With HSE06, we obtain for pyrochlore La2Ce2O7 a theoretical band gap of 4.14 eV.

With HSE06, we obtain for beta-BaZr(PO4)2 a theoretical band gap of 5.66 eV.

Calculations on FeGa2F9 [No. 165] with r2SCAN+rVV10 yield a theoretical band gap of 2.97 eV.

Calculations on Y3Au2 [P4/mbm] with PBEsol yield a theoretical band gap of 0.00 eV.

With HSE06, we obtain for CaRhTeO6 [No. 149] a theoretical band gap of 1.66 eV.

Calculations on Li8As2Se [R-3m] with HSE06 yield a theoretical band gap of 1.96 eV.

Calculations on MgZn31O16Se16 [No. 5] with r2SCANh yield a theoretical band gap of 1.85 eV.

Calculations on CuAl31O48 [No. 146] with r2SCAN yield a theoretical band gap of 1.64 eV.

With HSE06, we obtain for Ag2HgSiTe2S2 [No. 5] a theoretical band gap of 1.24 eV.

With G0W0 with spin-orbit coupling, we obtain for Zn8In8SbP7S8 [No. 1] a theoretical band gap of 1.46 eV.

With r2SCAN, we obtain for BaSnTeO6 [P312] a theoretical band gap of 3.52 eV.

With HSE06, we obtain for CsSnS3 [No. 2] a theoretical band gap of 2.72 eV. When it is measured, the band gap is 2.44 eV (triclinic).

With HSE06, we obtain for Bi7ScV24O72 [C2] a theoretical band gap of 3.88 eV.

With r2SCAN, we obtain for RbPtSi [No. 62] a theoretical band gap of 0.00 eV.

Calculations on InBi [No. 129] with HSE06 yield a theoretical band gap of 0.00 eV.

Calculations on Zr4TiN4 [No. 12] with r2SCAN yield a theoretical band gap of 0.00 eV.

With HSE06, we obtain for AgGeSiP3 [No. 8] a theoretical band gap of 0.33 eV.

Calculations on KCu4AsS4 [No. 4] with HSE06 yield a theoretical band gap of 2.25 eV.

With HSE06, we obtain for Ge2TeSe [No. 26] a theoretical band gap of 1.12 eV.

Calculations on Dy2S3 [Pnma] with HSE06+D3 (remark: 4f levels left out) yield a theoretical band gap of 1.15 eV. In experiments on it, the band gap is 1.77 eV (orthorhombic).

With GW (G₀W₀@r2SCAN), we obtain for BiO(CH4N2)(CH4PO3N2)(CH5PO3N2)2(OH)2 [No. 1] (start: r²SCAN) a theoretical band gap of 5.13 eV.

Calculations on PtSi15B8P8 [No. 5] with HSE06 yield a theoretical band gap of 0.00 eV.

Calculations on Ag2AlBO4 [No. 82] with evGW0 yield a theoretical band gap of 3.16 eV.

With r2SCAN, we obtain for calcium-ferrite-type CaGa2O4 [Pnma] a theoretical band gap of 3.99 eV.

Calculations on RbNbSBr4 [P4/n] with HSE06 yield a theoretical band gap of 2.81 eV.

Calculations on Ba5Bi5O13 [C2] with r2SCAN yield a theoretical band gap of 0.64 eV.

With HSE06, we obtain for Bi4Te5S [No. 166] a theoretical band gap of 0.70 eV.

Calculations on AgCuF3 [No. 14] with r2SCAN+U+rVV10 yield a theoretical band gap of 2.15 eV.

With HSEsol, we obtain for YCuW2O8 [P2/c] a theoretical band gap of 2.30 eV.

Calculations on InSiTe3 [No. 148] with HSE06 yield a theoretical band gap of 1.33 eV.

Calculations on LaSb3O9 [Cmcm] with HSE06 yield a theoretical band gap of 3.56 eV.

With an optimally tuned hybrid with spin-orbit coupling, we obtain for SrGa2O4 [No. 14] a theoretical band gap of 6.13 eV. Experiment gives SrGa2O4 (phase not stated) an optical gap of 4.7 eV (optical absorption).